Computed values

- orthorhombic InRhSc in Cmcm: DFT (r2SCAN) minimum scandium–rhodium bond distance d_min 2.71 Å, minimum rhodium–indium bond distance d_min 2.75 Å
- tetragonal Fe4VTa5 in P4/mmm: DFT (r2SCAN) Vzz at the V nucleus 2.62 ×10²¹ V/m², EFG asymmetry parameter η at the V site 0.00, modulus of the vanadium nuclear quadrupole coupling e²Qq/h 3.29 MHz, highest ν_NQR(V) 0.705 MHz
- orthorhombic Zn7P10 in Fdd2: DFT (r2SCAN) C11 146 GPa, C12 43.5 GPa, C13 59.7 GPa, C22 145 GPa, C23 47.0 GPa, C33 101 GPa
- orthorhombic Fr3VCl6·4H2O in Immm: r2SCAN+U V 3d orbital occupancy per atom 3.1, VBM-referenced center of mass of the occupied V 3d partial DOS -1.86 eV, O 2p orbital occupancy per atom 5.0, VBM-referenced center of mass of the occupied O 2p partial DOS -5.46 eV, H 1s orbital occupancy per atom 0.4, VBM-referenced center of mass of the occupied H 1s partial DOS -7.75 eV
- Pd12SiBi3 in P4/mmm: DFT (r2SCAN) g(EF) 0.69 per eV per atom
- rhombohedral Ni3CaCs4F12 in R-3m: r2SCAN+U electron mass m* in the basal (ab) plane 39 m_0
- orthorhombic Zn5Ir2Ca in Immm: DFT (r2SCAN) Ir 5d orbital occupancy per atom 8.7, EF-referenced center of mass of the occupied Ir 5d partial DOS -2.41 eV, Zn 3d orbital occupancy per atom 10, EF-referenced center of mass of the occupied Zn 3d partial DOS -7.23 eV
- trigonal Sn6RhBa2 in P-3m1: DFT (r2SCAN) Sn 5p orbital occupancy per atom 2.8, EF-referenced center of mass of the occupied Sn 5p partial DOS -2.71 eV
- hexagonal Co5Mo in P-62m: DFT (r2SCAN) net magnetization 1.14 T, spin polarization at the Fermi level -44 %
- tetragonal Fe3V5 in P4/mmm: DFT (r2SCAN) CIELAB lightness 80, redness (a*) 1, CIELAB b* 3, C* value in CIELAB color space 3
- orthorhombic La5GeBi2 in Pnma: r2SCAN+rVV10 modulus of the bismuth nuclear quadrupole coupling e²Qq/h 103 MHz, highest ν_NQR(Bi) 16.7 MHz
- monoclinic Co4Cs7Se8 in C2/c: r2SCAN+rVV10 volume per atom 33.7 Å3/atom